Formula; Symmetry; System; Theory; Remark; Result
amorphous SiO₂ on an amorphous InGaZnO₄ substrate; -; "In atom (bonded to 5 O at 1.97 to 2.34 Å; 3.1 Å from the defect's centre; 0.4 Å into the amorphous SiO2 from the interface) at an O vacancy with added H and F (charge +2; 0.3 Å into the amorphous InGaZnO4 from the interface) in a stack"; r2SCAN ΔSCF on HSE06 geometries; "atoms' shifts narrowly missed their lab check; one small model of the interface; includes a wider rearrangement of the stack"; defect-induced shift in the In 3d binding energy of the same atom 0.81 eV
a-In-Ga-O (cation ratio In:Ga = 1:5); -; "Ga atom (bonded to 4 O; 2.89 Å from the defect) at an O vacancy with one H 4.1 Å away (charge +1; as H on metal; the missing O was bonded to 3 Ga; the metals nearest to the vacant site are Ga at 2.2 Å, Ga at 2.6 Å, Ga at 2.9 Å, Ga at 3.1 Å and Ga at 3.1 Å)"; r2SCAN; "not checked against measurements; a learned potential made the glass; without the cell's charged background, about 0.2 eV higher per unit of positive charge; with the core hole its sign may differ"; "Ga 1s XPS binding energy shift (initial-state approximation) referenced to the mean of all Ga sites in the defect-free film 0.00 eV; Ga 1s binding energy shift in the initial-state approximation, relative to the same atom without the defect -0.01 eV"
short-circuited Mo(110)/wurtzite Al₀.₆₇Sc₀.₃₃N(0001)/Mo(110) capacitor; -; 8 cation planes thick, ordered alloy with zigzag chains of the rarer cation, bcc Mo strained to fit the film, abrupt single-domain model, with 1/3 H added for each outermost cation at its top interface, polarized toward the top interface; PBEsol with a finer k-mesh on r2SCAN+rVV10 geometries; the same calculation in HSE06 missed its lab check; "n-type SBH (polarization away from the interface) 0.86 eV; EC − EF at the interface that the polarisation points towards 1.13 eV; hole barrier Φh at the interface with negative bound polarization charge 2.01 eV; hole Schottky barrier height with polarization pointing toward the interface 1.74 eV"
Si₅₂N₅₆H₁₆ supercell representing Si-rich amorphous SiN:H with 13 at% H; -; reaction Si-N + HCl → Si-Cl + H-N of one molecule with one Si-N bond, one site selected for a low TS, d(Si–N) = 1.78 Å, neighbors: 3 N + 1 Si (attacked Si), 3 Si (leaving N), ∠Si–N–Si = 103°, 113° from this bond; r2SCAN on r2SCAN+rVV10 geometries; "the same calculation in r2SCAN+rVV10 missed its lab check on reaction energies; the glass is a bond-switching model; the attacked bond doesn't fully break"; reaction energy relative to the gas-phase molecule and the pristine glass (negative = exothermic) -0.45 eV
V_O–H complex near the o-Hf₀.₅Zr₀.₅O₂(100)/a-SiO₂ interface; -; at a depth of 3.0 Å in orthorhombic Hf₀.₅Zr₀.₅O₂, measured from interface 1; HSE06; "one site in one model; includes a wider rearrangement of the stack; not checked against measurements"; binding energy (positive if bound) relative to interstitial H 6.2 Å into the orthorhombic Hf0.5Zr0.5O2 (Fermi level at the CBM of orthorhombic Hf0.5Zr0.5O2) -0.39 eV
gas-phase dissociative electron attachment e⁻ + CF3CHFCF3 → i-C3F7⁻ + H; -; parent molecule: 1,1,1,2,3,3,3-heptafluoropropane; CCSD(T)//ωB97X-D3(BJ); not checked against measurements; thermochemical threshold at 0 K 1.84 eV
gaseous SnMe3F; -; name: fluorotrimethyltin; binary-encounter-Bethe (BEB) theory on G0W0 levels//ωB97X-D3(BJ); not checked against measurements; "electron-impact TICS at 12 eV 0.318 Å²; electron-impact TICS at 15 eV 1.42 Å²; electron-impact TICS at 20 eV 4.81 Å²; electron-impact TICS at 30 eV 9.62 Å²; electron-impact TICS at 50 eV 13.5 Å²; electron-impact TICS at 70 eV 14.3 Å²"
Ge; Fd3̄m; periodically ordered alloy containing 1 Ga_Ge per 16 Ge lattice sites, electrically neutral R3m cell of Ge₁₅Ga, tensile test along [111], fully relaxed apart from the imposed strain; r2SCAN; -; "volume change at 15% tensile strain 11.1 %; volume change at 17.5% tensile strain 13.4 %; volume change at 18.6% tensile strain 14.2 %; volume change at 20% tensile strain 15.4 %; volume change at 22.5% tensile strain 17.0 %"